Computed values

At the BLYP level, substitutional Ir on the Si site in akimotoite (MgSiO3) (1 in every 14 substituted) shows a net spin magnetization integrated over the cell of 1 μ_B and a maximum site-projected spin moment of 0.603 μ_B.
According to PBEsol, substitutional Ti on the Mo site (next to 7 Mo, 6 Nb and 1 V) in Nb-V-Mo compound NbVMo3 (C2/c) (1 in every 18 substituted) has a ΔE_sub of 0.01 eV.
At the r2SCAN level, a neutral vacancy on the O sublattice (5-fold site) in potassium sodium tantalum oxide (K2NaTa3O9) (P-3m1) (cell size N_atoms = 45) shows a mean outward displacement of first-shell atoms from the defect site of 0.228 Å and a maximum atomic displacement in the host lattice of 0.264 Å.
At the r²SCAN+D3(BJ) level, indium rhodium bromide (InRhBr6) (C2) shows an atomic volume of 28.7 Å3/atom.
At the HSE06 level, a neutral S vacancy (site 2 of 3) in a sheet of Hf2PtS3Se3 (27-atom cell) shows a separation of the outermost nuclei along the surface normal of 3.371 Å, a mean outward displacement of first-shell atoms from the defect site of 0.137 Å and a maximum atomic displacement in the host lattice of 0.254 Å.
At the r2SCAN level, the Pd-Ni-Au compound Pd2NiAu (P4/mmm) (remark: doubtful: the average over energy may be far from the value at the Fermi level itself, and can even change the other way) shows a spin polarization around the Fermi energy of -62.17 %.
According to PBEsol, the (111) surface of SrTl3 (Pm-3m) (16.9 Å film) (remark: doubtful: the cells may differ in a second way, such as a distortion that only some of them made, so their differences needn't come from the stated change) has an E_vac − EF of 3.19 eV.
At the SevenNet-0 (machine-learned potential) level, substitutional S on the Te site in yttrium bismuth telluride (Y2BiTe) (R-3m) (1 in every 7 substituted) shows a ΔE_sub of -1.19 eV.